Computed values

cleavage of chlorine from surface-bound SiCl2I2, with SiClI2 and Cl both staying adsorbed, on NiSi2(111) terminated by silicon by harmonic transition-state theory on RPBE//rev-vdW-DF2 (remark: a lower path, on which other bonds change too, may exist) -> log10 of the reverse rate constant in s⁻¹ at 300 °C, per site at unit coverages -3.4, log10 γ at 300 °C, γ = reaction probability per gas-surface collision -14.9
MoCl5* → MoCl4* + Cl* on Mo(110) already carrying 23.2 × 10¹⁴ B adatoms/cm², A = 1.12 nm² by harmonic transition-state theory on rev-vdW-DF2 (remark: this method missed its lab check on clean surfaces' barriers; an adsorbed state may be short-lived; the saddle is mainly another motion than the bond's breaking; further bonds break past the saddle) -> log10 of the reverse rate constant in s⁻¹ at 300 °C, per site at unit coverages -17.6
reaction Ti(N(CH3)2)2Cl* + Al(CH3)3Cl* → Ti(N(CH3)2)2(CH3)Cl* + Al(CH3)2Cl* on Al-terminated Al3Ti(110) by harmonic transition-state theory on rev-vdW-DF2 (remark: this method missed its lab check on barriers; an adsorbate has partly split) -> log10 of the reverse rate constant in s⁻¹ at 300 °C, per site at unit coverages 1.5
splitting of surface-bound Mo(NH2)Cl3 into surface-bound Mo(NH2)Cl2 and one chlorine adatom on the (001) face of beta-Mo2N terminated by molybdenum and nitrogen by harmonic transition-state theory on r²SCAN+rVV10//rev-vdW-DF2 (remark: the same calculation in rev-vdW-DF2 missed its lab check on barriers) -> log10 of the reverse rate constant in s⁻¹ at 300 °C, per site at unit coverages 9.2